Computed values

At the HSE06 hybrid DFT level, Be on In's site next to P on In's site in zinc-blende InP (space group F-43m) (in its lowest form at each charge) shows an E(+/0) - E_VBM of 1.14 eV, a pressure dependence of the (+1/0) level above EV, d(ET − EV)/dP of 16 meV/GPa and a d[EC − ε(+1/0)]/dP of 73 meV/GPa.
According to r2SCAN with HSE06 band edges, Ag on Ti's site in rhombohedral BaTiO3 (space group R3m) (remark: less sure for a partly filled d or f shell; the host's gap is unsure) has an E(−/2−) - E_VBM of 1.67 eV, an E_CBM - E(−/2−) of 2.29 eV, an E(2−/3−) - E_VBM of 2.17 eV and an E_CBM - E(2−/3−) of 1.79 eV.
At the r2SCAN meta-GGA level, a Ti dopant on a B site in cubic BAs (space group F-43m) (net spin 0 μB at charge +1 and 1 μB at charge 0, in a metastable form at charge 0) (remark: it has rearranged away from the named sites; this method missed its lab check) shows an E(+/0) - E_VBM of 0.62 eV and a donor ionization energy (+/0) of 0.75 eV.
At the r2SCAN meta-GGA level, an As dopant on an O site in α-Al2O3 (net spin 1 μB at charge +4 and 0 μB at charge +3) (remark: it has rearranged away from the named sites; an unsure charge correction; this method missed its lab check) shows an E(4+/3+) - E_VBM of 2.25 eV and an E_CBM - E(4+/3+) of 4.90 eV.
According to HSE06 + a hydrogenic model with r2SCAN's band mass, a Se dopant on a P site in zinc-blende BP (remark: this method missed its lab check) has an E(+/0) - E_VBM of 1.91 eV and a donor ionization energy (+/0) of 0.06 eV.
At the DD-RSH-CAM level, Cr at an interstitial site in α-BeO (remark: a lower state may be missing; less sure for a partly filled d or f shell; the carriers may be the host's own; a charge may not be stable; the host's gap may be too wide; this method missed its lab check) shows an E(4+/3+) - E_VBM of 0.31 eV and an E_CBM - E(4+/3+) of 11.35 eV.
At the HSE06 hybrid DFT level, the Zr-Zr pair (Zr_Sc–Zr_Sc) in C-type Sc2O3 (in its lowest form at each charge) (remark: not checked against measurements) shows an acceptor ionization energy (0/−) of 5.52 eV, a pressure dependence of the (0/-1) level above EV, d(ET − EV)/dP of 16 meV/GPa and a d[EC − ε(0/-1)]/dP of -8 meV/GPa.
At the r2SCAN meta-GGA level, Co on Ti's site in tetragonal SrTiO3 (space group I4/mcm) (net spin 3 μB at charge 0 and 4 μB at charge -1, in a metastable form at charge 0) (remark: the spin is unsure; a lower electronic state was found; depends on the cell's size; the host itself traps this carrier about as well; may include a distortion of the host itself; this method missed its lab check) shows an acceptor ionization energy (0/−) of 0.71 eV and an E_CBM - E(0/−) of 1.59 eV.